When O6 Si2 Sn1 [No. 5] is calculated with RPBE (remark: doubtful), the hole mass (harmonic mean over directions) is 2.872 m_e.
When SiC [P3m1] (at 4.5 GPa) is calculated with RPBE, the hole mass (harmonic mean over directions) is 0.566 m_e. Experiment gives SiC (6H, P63mc) at ambient pressure a hole mass of 1 m_e (single overall value).
We ran AM05 on F8 Mn3 Ni1 [No. 10] (remark: doubtful) and found that its hole mass (harmonic mean over directions) is 3.590 m_e.
We ran DFT (PBE) on ordered Ga0.8Al0.2As [No. 8] (-2% axial strain in the [010] direction) and found that its hole mass (harmonic mean over directions) is 0.076 m_e, its energy relative to the unstrained cell is 3.180 meV/atom and its uniaxial stress, positive in tension is -2.152 GPa.
We ran DFT (r2SCAN) on Hf1 N2 O1 Zr1 [No. 8] (+3% (010) biaxial strain) and found that its hole mass (harmonic mean over directions) is 1.090 m_e, its energy relative to the unstrained cell is 30.09 meV/atom and its mean in-plane stress, positive in tension is 13.08 GPa.
When B2 Ga1 N2 P1 [No. 156] is calculated with SCAN, the hole mass (harmonic mean over directions) is 0.370 m_e.
When ordered GeS0.5Se0.5 [No. 38] is calculated with rev-vdW-DF2 (remark: doubtful), the hole mass (harmonic mean over directions) is 0.119 m_e.
When Ba1 O6 Pb1 Sn1 Ti1 [No. 131] (-2.4% [001] uniaxial strain, lateral dimensions fixed) is calculated with DFT (PBE) (remark: doubtful), the hole mass (harmonic mean over directions) is 1.724 m_e.
When ordered Hf0.5Zr0.5O2 [No. 59] (-0.8% axial strain in the [100] direction) is calculated with DFT (PBEsol) (remark: doubtful), the hole mass (harmonic mean over directions) is 1.171 m_e.
We ran RPBE on MgZn2Se3 [Imm2] (+1.5% uniaxial strain along [001]) and found that its hole mass (harmonic mean over directions) is 0.340 m_e, its energy relative to the unstrained cell is 0.722 meV/atom and its uniaxial stress, positive in tension is 0.602 GPa.
When Al1 As1 In2 P2 [No. 119] is calculated with DFT (PBE), the hole mass (harmonic mean over directions) is 0.146 m_e, the shear modulus (Hill average) is 32.95 GPa, the Young's modulus (Hill average) is 84.04 GPa, the elastic constant C11 is 114.6 GPa and the elastic constant C12 is 26.50 GPa.
When Sc3Al2GaN6 [Pmm2] (on the lattice of Sc3Al2InN6) is calculated with DFT (PBEsol), the hole mass (harmonic mean over directions) is 0.436 m_e.
We ran DFT (PBEsol) on ordered Sn0.25Ge0.75O2 [No. 71] and found that its hole mass (harmonic mean over directions) is 1.315 m_e.
We ran PW91 on Br1 Cl2 Na3 [No. 187] and found that its hole mass (harmonic mean over directions) is 1.148 m_e, its shear modulus (Hill average) is 8.99 GPa, its Young's modulus (Hill average) is 24.02 GPa, its elastic constant C11 is 39.18 GPa and its elastic constant C12 is 18.65 GPa.
We ran TASK on Ga4PAs3 [P3m1] (at 4.5 GPa) and found that its hole mass (harmonic mean over directions) is 0.223 m_e.
We ran PBE+D3(BJ) on In4Al3P7 [R3m] and found that its hole mass (harmonic mean over directions) is 0.231 m_e.